DFT results

Compound; Symmetry; System; Theory; Remark; Result
Sn5Ge4Si; Cm; -; PET-OMat-S (machine-learned potential); -; average volume per atom 29.4 Å³/atom
β-CrPO4; Cmcm; -3% biaxial strain in the (001) plane; rSCAN; not the ground state; net magnetization 0.50 μB per atom
NaLaTi2O6; Fm-3m; -; r²SCAN; -; average volume per atom 11.6 Å³/atom
CsCdSb; P4/nmm; -; vdW-DF-cx; -; softest optical mode frequency at q = 0 (negative if unstable) 32.32 1/cm